{"compound": "CdZnSeTe", "space_group": "Cc", "method": "PET-OMAD-S (machine-learned potential)", "average volume per atom [A^3/atom]": 27.9}
{"compound": "Ta4W5", "space_group": "I4/mmm", "system": "vanadium replacing W (next to 8 W), 1 in 15", "method": "vdW-DF-cx", "near-Fermi-level density of states (DOS, window half-width ≈ 0.4 eV) [states/eV per atom]": 0.743}
{"compound": "HfZr5GaSb2", "space_group": "Amm2", "method": "rSCAN", "near-Fermi-level density of states (DOS, window half-width ≈ 0.4 eV) [states/eV per atom]": 0.410}
{"compound": "HfV2B6", "space_group": "P6/mmm", "system": "(10-10) surface, 9.1 Å film", "method": "mBEEF", "near-Fermi-level density of states (DOS, window half-width ≈ 0.2 eV) [states/eV per atom]": 0.264}